First-principles data

| compound | space group | system | theory | remark | result | measured |
|---|---|---|---|---|---|---|
| (1 1 0) Fe₂Ni surface | Cmme, orthorhombic | film thickness 4.6 Å | PBEsol | doubtful: the cells may differ in a second way, such as a distortion that only some of them made, so their differences needn't come from the stated change | work function 4.5 eV | - |
| PbSe | Cmcm, orthorhombic | 2D sheet, layer count 3 | HSE06@PBE | - | ionization energy 4.8 eV | - |
| Si3CGe2 | Cm | B substituting for C (site 1 of 2), 1 in 6 | optB88-vdW | - | DOS within ~0.4 eV of EF 0.109 states/eV per atom | - |
| TiMo₃N₄ | P3̄m1, trigonal | B_N (next to 3 Mo and 3 Ti), doped with 25% boron and biaxially strained by +2% in the (0001) plane | LDA | - | DOS within ~0.4 eV of EF 0.446 states/eV per atom | - |
| CdHgZn3S5 | Cm | neutral Zn vacancy (site 2 of 3), 30-atom cell | PBEsol | doubtful: the moment doesn't fit the electron count, so bands are partly filled on this k-mesh | net spin magnetic moment per cell 0.938 μB; maximum local spin moment 0.128 μB | - |
| CdZnO2 | Pmm2 | neutral Cd vacancy, under +1% of biaxial strain in the (100) plane (on the ordered crystal's own axes), 32-atom cell | PBEsol | doubtful: the moment doesn't fit the electron count, so bands are partly filled on this k-mesh | calculated energy gap between occupied and unoccupied states 0.000 eV | - |
| TiSi3O8 | Cmmm | neutral O vacancy (site 3 of 3), 24-atom cell | PBE0 | - | calculated largest gap near EF 2.203 eV; calculated energy gap between occupied and unoccupied states 1.750 eV | - |
| Sn₃SeS₅ | R3, rhombohedral | - | PET-OMat-S (machine-learned potential) | doubtful: it includes the strain energy of another functional's geometry | E_form -0.4 eV per atom | - |
| Pt3CuAl8 | Cmmm | Sn substituting for Al (next to 4 Pt), 1 in 16 | PBE | - | DOS within ~0.4 eV of EF 0.369 states/eV per atom | - |
| TiPdGe | P31m, trigonal | - | r²SCAN | - | DOS within ~0.4 eV of EF 0.571 states/eV per atom | - |
| Sn₆MgZnO₈ | - | 2D sheet | HSE06@PBE | doubtful | ionization energy 5.5 eV | - |
| ScAlN₂ | P4/mmm, tetragonal | neutral Va_N (next to 2 Al and 4 Sc), supercell size: 32 atoms, reference: pure elements | PBEsol | - | ΔEf 3.6 eV | - |
| MoSeS | P3̄m1, trigonal | neutral Va_Mo (next to 6 Se), supercell size: 36 atoms, reference: pure elements | rev-vdW-DF2 | doubtful | ΔEf 5.1 eV | - |
| WMoSe₃Te | P3m1, trigonal | neutral Va_Se (site 6 of 6), 36-atom supercell | r2SCAN+D3(BJ) | - | mean outward NN displacement Δr around the defect -0.127 Å; maximum displacement of a host atom from its unrelaxed position 0.144 Å | - |
| rhombohedral SbI3 | R-3 | sheet, 2 layers | HSE06@PBE | - | calculated minimum direct band gap 2.777 eV | bulk SbI3 (R-3): band gap = 2.3 eV |
| HfZrSn₂S₄Se₄ | P3m1, trigonal | neutral Oᵢ, supercell size: 36 atoms, reference: pure elements | LDA | doubtful: it includes the strain energy of another functional's geometry | ΔEf -1.7 eV | - |